With MACE-MPA-0 (machine-learned potential), we obtain for monoclinic ZnCdO₄ (space group P2₁/c) an aggregate shear-wave velocity VS of 2.633 km/s and an elastic-constant Debye temperature TD of 390.3 K.
With MACE-MPA-0 (machine-learned potential), we obtain for triclinic Ag₄ZnCdSi₂S₄Se₄ (space group P1) an aggregate shear-wave velocity VS of 1.761 km/s and an elastic-constant Debye temperature TD of 204.6 K.
Calculations on orthorhombic TiV₅Pd₃ (space group Fmm2) with MACE-MPA-0 (machine-learned potential) (remark: doubtful: it relaxed to a cell whose proportions differ from the given one's by over 8%) yield an aggregate shear-wave velocity VS of 2.305 km/s and an elastic-constant Debye temperature TD of 317.3 K.
With r2SCAN meta-GGA, we obtain for orthorhombic BaSrFe₂Rh₂P₄ (space group C222) an aggregate shear-wave velocity VS of 3.041 km/s and an elastic-constant Debye temperature TD of 382.1 K.
Calculations on cubic Fe₄SiGe₃ (space group Im-3m) with r2SCAN meta-GGA yield an aggregate shear-wave velocity VS of 2.772 km/s and an elastic-constant Debye temperature TD of 414.4 K.
Calculations on orthorhombic Nb₅VMoMn (space group Amm2) with SevenNet-0 (machine-learned potential) yield an aggregate shear-wave velocity VS of 1.828 km/s and an elastic-constant Debye temperature TD of 243.3 K.
With r2SCAN meta-GGA, we obtain for BaMgSeSO8 (space group R3) an aggregate shear-wave velocity VS of 2.898 km/s and an elastic-constant Debye temperature TD of 404.8 K.
Calculations on orthorhombic BaCa₃Co₂Na₂N₂ (space group Fmmm) with SevenNet-0 (machine-learned potential) yield an aggregate shear-wave velocity VS of 2.525 km/s and an elastic-constant Debye temperature TD of 301.7 K.
With EAM (force field), we obtain for tetragonal Zr₆Co₄AgAu (space group I4/mmm) an aggregate shear-wave velocity VS of 2.128 km/s and an elastic-constant Debye temperature TD of 273.9 K.
Calculations on monoclinic YLuH₂O₂S₂ (space group Pm) with r2SCAN meta-GGA yield an aggregate shear-wave velocity VS of 2.687 km/s and an elastic-constant Debye temperature TD of 361.8 K.
With DFT (PBEsol), we obtain for monoclinic CsKAcBiTe₄ (space group P2/m) an aggregate shear-wave velocity VS of 1.510 km/s and an elastic-constant Debye temperature TD of 145.5 K.
Calculations on Ag4AlGa3Te8 (space group Cm) with PET-OMat-S (machine-learned potential) yield an aggregate shear-wave velocity VS of 1.539 km/s and an elastic-constant Debye temperature TD of 162.0 K.
Calculations on orthorhombic Cu₃Ag₂Al₄ (space group Imm2) with EAM (force field) yield an aggregate shear-wave velocity VS of 2.486 km/s and an elastic-constant Debye temperature TD of 335.1 K.
With DFT (PBEsol), we obtain for Zn5STe4 (space group Imm2) an aggregate shear-wave velocity VS of 2.149 km/s and an elastic-constant Debye temperature TD of 241.2 K.
With MEAM (force field), we obtain for monoclinic Mn₂FeCo₅Ni₁₂ (space group Pm) an aggregate shear-wave velocity VS of 3.101 km/s and an elastic-constant Debye temperature TD of 461.8 K.
Calculations on orthorhombic Ba₂SnPbRh₂Ge₄ (space group Amm2) with r2SCAN meta-GGA yield an aggregate shear-wave velocity VS of 2.148 km/s and an elastic-constant Debye temperature TD of 249.8 K.
Calculations on tetragonal Zr₈Ga₃Co (space group P422) with r2SCAN meta-GGA yield an aggregate shear-wave velocity VS of 1.783 km/s and an elastic-constant Debye temperature TD of 222.1 K.
Calculations on orthorhombic Ta₃V₂Re₆Si (space group Cmmm) with PET-MAD-S 1.6 (machine-learned potential) yield an aggregate shear-wave velocity VS of 2.475 km/s and an elastic-constant Debye temperature TD of 333.8 K.
With PET-OMat-S+D3(BJ) (machine-learned potential), we obtain for monoclinic Sr₄Zn₂As₂BiSb (space group Cm) an aggregate shear-wave velocity VS of 2.203 km/s and an elastic-constant Debye temperature TD of 234.5 K.
Calculations on hexagonal VCo₃Ni₃ (space group P6₃/m) with DFT (PBEsol) yield an aggregate shear-wave velocity VS of 3.495 km/s and an elastic-constant Debye temperature TD of 529.2 K.
Calculations on Mo7W2Ir3Pt3Al9 (space group P1) with PET-OMAD-S (machine-learned potential) yield an aggregate shear-wave velocity VS of 2.655 km/s and an elastic-constant Debye temperature TD of 361.0 K.
With PET-OMAD-S (machine-learned potential), we obtain for monoclinic YScAlIn₃Te₆ (space group C2) an aggregate shear-wave velocity VS of 1.838 km/s and an elastic-constant Debye temperature TD of 196.7 K.
Calculations on rhombohedral Fe₂Ir₃ (space group R-3m) with DFT (PBEsol) yield an aggregate shear-wave velocity VS of 3.196 km/s and an elastic-constant Debye temperature TD of 448.3 K.
With PET-OMat-S (machine-learned potential), we obtain for monoclinic Hf₃ZrCo₄Zn₄ (space group Cm) an aggregate shear-wave velocity VS of 2.444 km/s and an elastic-constant Debye temperature TD of 328.6 K.
Calculations on hexagonal V₃WB₈ (space group P6/mmm) with DFT (PBEsol) yield an aggregate shear-wave velocity VS of 5.535 km/s and an elastic-constant Debye temperature TD of 912.6 K.
With DFT (PBEsol), we obtain for monoclinic bismuth oxyselenide (space group C2/c) an aggregate shear-wave velocity VS of 1.433 km/s and an elastic-constant Debye temperature TD of 179.1 K. In the lab, Bi2O2Se (I4/mmm) shows a transverse speed of sound of 1637 m/s.
Calculations on monoclinic Mg₅Se₂S₂Te (space group Cm) with PET-OMAD-S (machine-learned potential) yield an aggregate shear-wave velocity VS of 3.270 km/s and an elastic-constant Debye temperature TD of 395.9 K.
With PET-MAD-S 1.6 (machine-learned potential), we obtain for Cu2Al2S2TeSe (space group Pm) an aggregate shear-wave velocity VS of 2.505 km/s and an elastic-constant Debye temperature TD of 301.4 K.
Calculations on triclinic Mn₅FePt₂Ni₈ (space group P-1) with MACE-MPA-0 (machine-learned potential) yield an aggregate shear-wave velocity VS of 2.769 km/s and an elastic-constant Debye temperature TD of 397.3 K.
Calculations on W2S5O (space group C2/m) with PET-OMAD-S (machine-learned potential) (remark: doubtful: it relaxed to a cell whose proportions differ from the given one's by over 8%) yield an aggregate shear-wave velocity VS of 1.922 km/s and an elastic-constant Debye temperature TD of 219.4 K.
Calculations on monoclinic Fe₄Co₆AlGa (space group C2/m) with MACE-MPA-0 (machine-learned potential) yield an aggregate shear-wave velocity VS of 3.490 km/s and an elastic-constant Debye temperature TD of 509.9 K.
With DFT (PBEsol), we obtain for AgMnBr3 (space group C2/m) an aggregate shear-wave velocity VS of 1.270 km/s and an elastic-constant Debye temperature TD of 143.7 K.